Simulation summary

- FeSi-type CrSi, (001) facet, 9.2 Å thick film: PBE (remark: doubtful) average nearest-neighbour interatomic distance 2.366 Å, film thickness (nucleus to nucleus) 7.757 Å, shortest interatomic distance 2.326 Å
- B2 CoTi (space group Pm-3m), (110) surface, 12.7 Å film: PBE average nearest-neighbour interatomic distance 2.517 Å, film thickness (nucleus to nucleus) 10.65 Å, shortest interatomic distance 2.380 Å
- NiPt (space group P-6m2), (11-20) facet, 9.5 Å thick film: PBE average nearest-neighbour interatomic distance 2.528 Å, film thickness (nucleus to nucleus) 8.027 Å, shortest interatomic distance 2.446 Å
- TaNbAsP (space group Imm2), (010) surface, 6.8 Å film: PBEsol average nearest-neighbour interatomic distance 2.499 Å, film thickness (nucleus to nucleus) 5.582 Å, shortest interatomic distance 2.454 Å
- Sc4AlN5 (space group C2/m), (100) surface, 9.1 Å film: PBE average nearest-neighbour interatomic distance 2.048 Å, film thickness (nucleus to nucleus) 7.743 Å, shortest interatomic distance 1.885 Å
- ordered TiGa0.5Al0.5 (space group Pmmm), (110) facet, 6.9 Å thick film: PBE average nearest-neighbour interatomic distance 2.768 Å, film thickness (nucleus to nucleus) 4.856 Å, shortest interatomic distance 2.737 Å
- Cu3Au-type Ni3Mn, (111) facet, 6.1 Å thick film: PBEsol average nearest-neighbour interatomic distance 2.452 Å, film thickness (nucleus to nucleus) 4.156 Å, shortest interatomic distance 2.447 Å
- W3Ag (space group Pm-3m), (111) surface, 9.2 Å film: PBEsol average nearest-neighbour interatomic distance 2.708 Å, film thickness (nucleus to nucleus) 7.460 Å, shortest interatomic distance 2.673 Å
- ordered CdS0.75Se0.25 (space group Cm), (010) facet, 10.6 Å thick film: PBE average nearest-neighbour interatomic distance 2.532 Å, film thickness (nucleus to nucleus) 9.072 Å, shortest interatomic distance 2.458 Å
- As2Sb2SeTe5 (space group Pm), sheet, 1 layer: PBE+D3(BJ) average nearest-neighbour interatomic distance 2.838 Å, thickness excluding van der Waals radii 7.222 Å, lattice parameter a 4.075 Å, b-axis lattice constant 7.043 Å
- CoAuAgGa (space group P4mm), (110) surface, 6.1 Å film: PBEsol average nearest-neighbour interatomic distance 2.505 Å, film thickness (nucleus to nucleus) 4.519 Å, shortest interatomic distance 2.301 Å
- FeTeSe (space group Pmn2_1), (100) facet, 5.6 Å thick film: PBEsol (remark: doubtful) average nearest-neighbour interatomic distance 2.264 Å, film thickness (nucleus to nucleus) 3.787 Å, shortest interatomic distance 2.170 Å
- Hf2CN (space group R-3m), (11-20) facet, 4.8 Å thick film: r2SCAN average nearest-neighbour interatomic distance 2.208 Å, film thickness (nucleus to nucleus) 3.230 Å, shortest interatomic distance 2.164 Å
- zuktamrurite (FeP2), (010) facet, 14.0 Å thick film: PBEsol (remark: doubtful) average nearest-neighbour interatomic distance 2.201 Å, film thickness (nucleus to nucleus) 12.80 Å, shortest interatomic distance 2.116 Å
- L10 FePt, (110) facet, 11.4 Å thick film: PBEsol average nearest-neighbour interatomic distance 2.619 Å, film thickness (nucleus to nucleus) 9.430 Å, shortest interatomic distance 2.597 Å
- CrB-type ZrNi, (001) facet, 12.2 Å thick film: PBE average nearest-neighbour interatomic distance 2.603 Å, film thickness (nucleus to nucleus) 10.03 Å, shortest interatomic distance 2.565 Å
- Pd (space group Fm-3m), (001) surface, 11.6 Å film: PBEsol average nearest-neighbour interatomic distance 2.723 Å, film thickness (nucleus to nucleus) 9.605 Å, shortest interatomic distance 2.717 Å
- marcasite-type OsP2, (010) facet, 11.8 Å thick film: r2SCAN average nearest-neighbour interatomic distance 2.251 Å, film thickness (nucleus to nucleus) 10.44 Å, shortest interatomic distance 2.211 Å
- epsilon-Ti2N (space group P4_2/mnm), (100) facet, 12.3 Å thick film: PBEsol average nearest-neighbour interatomic distance 2.039 Å, film thickness (nucleus to nucleus) 11.27 Å, shortest interatomic distance 1.965 Å
- Mg2LaTaO6 (space group R-3), (11-20) facet, 11.1 Å thick film: PBEsol average nearest-neighbour interatomic distance 2.006 Å, film thickness (nucleus to nucleus) 9.718 Å, shortest interatomic distance 1.854 Å
- IrSbS (space group Pmn2_1), (100) facet, 9.6 Å thick film: LDA average nearest-neighbour interatomic distance 2.359 Å, film thickness (nucleus to nucleus) 7.830 Å, shortest interatomic distance 2.200 Å
- ordered InAs0.2Sb0.8 (space group I-4m2), (100) facet, 9.3 Å thick film: PBE average nearest-neighbour interatomic distance 2.805 Å, film thickness (nucleus to nucleus) 7.766 Å, shortest interatomic distance 2.654 Å
- GeSi3C (space group Cm), (010) facet, 3.5 Å thick film: PBEsol average nearest-neighbour interatomic distance 1.964 Å, film thickness (nucleus to nucleus) 3.825 Å, shortest interatomic distance 1.782 Å
- ZrO2 (space group Pca2_1), (100) facet, 10.5 Å thick film: PBEsol (remark: doubtful: a label or description may not fit the structure that was computed) average nearest-neighbour interatomic distance 2.027 Å, film thickness (nucleus to nucleus) 9.780 Å, shortest interatomic distance 2.017 Å
- NaGeNO (space group Pca2_1), (100) facet, 11.2 Å thick film: PBEsol average nearest-neighbour interatomic distance 1.894 Å, film thickness (nucleus to nucleus) 9.678 Å, shortest interatomic distance 1.726 Å
- ordered Ge0.5Si0.5O2 (space group Cmmm), (100) facet, 15.3 Å thick film: r2SCAN average nearest-neighbour interatomic distance 1.775 Å, film thickness (nucleus to nucleus) 14.66 Å, shortest interatomic distance 1.681 Å
- VO2 (space group Pnma), (001) facet, 16.8 Å thick film: PBEsol average nearest-neighbour interatomic distance 1.799 Å, film thickness (nucleus to nucleus) 15.37 Å, shortest interatomic distance 1.752 Å
- TiTaRu2 (space group P4/mmm), (110) facet, 8.7 Å thick film: PBEsol average nearest-neighbour interatomic distance 2.609 Å, film thickness (nucleus to nucleus) 6.694 Å, shortest interatomic distance 2.539 Å
- Hf2ZrSnSe8, sheet: PBE average nearest-neighbour interatomic distance 2.699 Å, thickness excluding van der Waals radii 3.183 Å, lattice parameter a 7.617 Å, b-axis lattice constant 13.22 Å, mean Hf–neighbor distance (6 nearest neighbors) 2.695 Å, mean Sn–neighbor distance (6 nearest neighbors) 2.751 Å
- Ta2NbC3 (space group P-3m1), (10-10) surface, 8.2 Å film: PBE average nearest-neighbour interatomic distance 2.090 Å, film thickness (nucleus to nucleus) 7.016 Å, shortest interatomic distance 2.007 Å
- TaW3 (space group R-3m), (0001) facet, 3.7 Å thick film: PBE average nearest-neighbour interatomic distance 2.520 Å, film thickness (nucleus to nucleus) 2.491 Å, shortest interatomic distance 2.371 Å
- Ag2CuSn (space group P21/m), (010) surface, 4.5 Å film: r2SCAN average nearest-neighbour interatomic distance 2.709 Å, film thickness (nucleus to nucleus) 2.551 Å, shortest interatomic distance 2.616 Å